{"compound": "orthorhombic RhCoCuAl3 (010)", "space_group": "Amm2", "system": "10.4 Å film", "method": "rev-vdW-DF2", "density of states within about 0.2 eV of the Fermi level [states/eV per atom]": 0.516}
{"compound": "K2VBr6", "system": "(111)-oriented film, about 12 Å thick (on the ordered crystal's own axes), with Cs for the outermost K", "method": "PBEsol", "density of states within about 0.2 eV of the Fermi level [states/eV per atom]": 0.719, "spin polarisation near the Fermi level [%]": 100, "largest spin moment on one atom [μB]": 1.056}
{"compound": "tetragonal UCuSb2", "space_group": "P4/nmm", "method": "PBEsol", "density of states within about 0.2 eV of the Fermi level [states/eV per atom]": 1.882, "spin polarisation near the Fermi level [%]": 83.78, "largest spin moment on one atom [μB]": 2.110}
{"compound": "rhombohedral VMo2C2 (11-20)", "space_group": "R-3m", "system": "8.9 Å film", "method": "LDA", "density of states within about 0.2 eV of the Fermi level [states/eV per atom]": 0.688}
{"compound": "Y2HfP3", "space_group": "I4/mmm", "system": "(110) surface, 13.6 Å film", "method": "HSE03", "density of states within about 0.2 eV of the Fermi level [states/eV per atom]": 0.241}
{"compound": "hexagonal UPt3 (0001)", "system": "7.4 Å film", "method": "LDA", "density of states within about 0.2 eV of the Fermi level [states/eV per atom]": 1.888, "spin polarisation near the Fermi level [%]": 84.13, "largest spin moment on one atom [μB]": 1.542}
{"compound": "rhombohedral ordered LaP0.5As0.5", "space_group": "R-3m", "method": "LDA+SOC", "density of states within about 0.2 eV of the Fermi level [states/eV per atom]": 0.111}
{"compound": "monoclinic FePt2Ni8 (100)", "space_group": "C2/m", "system": "18.5 Å film", "method": "HSE06", "remark": "doubtful: the cells may be in different spin or electronic states, so their differences needn't come from the stated change", "density of states within about 0.2 eV of the Fermi level [states/eV per atom]": 0.252, "spin polarisation near the Fermi level [%]": -10.42, "largest spin moment on one atom [μB]": 3.451}
{"compound": "cubic Y3Al", "space_group": "Pm-3m", "method": "SCAN+rVV10", "density of states within about 0.2 eV of the Fermi level [states/eV per atom]": 1.180, "mean Fermi velocity [10⁵ m/s]": 3.106}
{"compound": "Ti2Se3", "space_group": "R-3c", "method": "r2SCAN", "density of states within about 0.2 eV of the Fermi level [states/eV per atom]": 0.592}
{"compound": "Ta2Mo", "space_group": "C2/m", "system": "(100) surface, 16.0 Å film", "method": "HSEsol", "density of states within about 0.2 eV of the Fermi level [states/eV per atom]": 0.783}
{"compound": "orthorhombic Hf5Zn", "space_group": "Cmmm", "method": "EV93", "density of states within about 0.2 eV of the Fermi level [states/eV per atom]": 0.924}
{"compound": "Pt2ZnGa2", "system": "(100)-oriented film, about 14 Å thick (on the ordered crystal's own axes), with Sn for the outermost Ga", "method": "r2SCAN", "density of states within about 0.2 eV of the Fermi level [states/eV per atom]": 0.269}
{"compound": "TaCoNi", "space_group": "I4mm", "system": "(100) surface, 6.2 Å film", "method": "LDA", "density of states within about 0.2 eV of the Fermi level [states/eV per atom]": 0.992, "spin polarisation near the Fermi level [%]": -16.29, "largest spin moment on one atom [μB]": 0.558}
{"compound": "tetragonal La5RuTe4 (001)", "space_group": "I4/m", "system": "12.8 Å film", "method": "PBEsol", "density of states within about 0.2 eV of the Fermi level [states/eV per atom]": 0.783}
{"compound": "tetragonal Ti6IrCo (100)", "space_group": "I4/mmm", "system": "6.4 Å film", "method": "PBEsol", "density of states within about 0.2 eV of the Fermi level [states/eV per atom]": 1.360, "largest spin moment on one atom [μB]": 0.000}
{"compound": "Ti2NbGe6", "system": "(001) film, about 14 Å thick ({0001} on the underlying hexagonal axes), with Mo for the outermost Ti", "method": "optB88-vdW", "density of states within about 0.2 eV of the Fermi level [states/eV per atom]": 0.657}
{"compound": "tetragonal PdCuIn4", "space_group": "I422", "method": "HSE06", "remark": "doubtful", "density of states within about 0.2 eV of the Fermi level [states/eV per atom]": 0.328}
{"compound": "ZrAg2In", "space_group": "Fm-3m", "system": "(110) surface, 4.7 Å film", "method": "LDA", "density of states within about 0.2 eV of the Fermi level [states/eV per atom]": 0.820}
{"compound": "hexagonal CuGe (10-10)", "space_group": "P6_3/mmc", "system": "13.1 Å film", "method": "LDA", "density of states within about 0.2 eV of the Fermi level [states/eV per atom]": 0.435}
{"compound": "tetragonal ZrWO4 (110)", "space_group": "I4_1/amd", "system": "7.0 Å film", "method": "r2SCAN", "density of states within about 0.2 eV of the Fermi level [states/eV per atom]": 0.429}
{"compound": "Nb2C", "system": "(010)-oriented film, about 8 Å thick", "method": "N12", "density of states within about 0.2 eV of the Fermi level [states/eV per atom]": 0.719}
{"compound": "HfAuAg", "space_group": "P4/mmm", "system": "(110) surface, 9.9 Å film", "method": "SOGGA", "density of states within about 0.2 eV of the Fermi level [states/eV per atom]": 0.473}
{"compound": "ZrPd2Al5", "system": "(100)-oriented film, about 10 Å thick (on the ordered crystal's own axes), with In for the outermost Al", "method": "HISS", "remark": "doubtful", "density of states within about 0.2 eV of the Fermi level [states/eV per atom]": 0.294}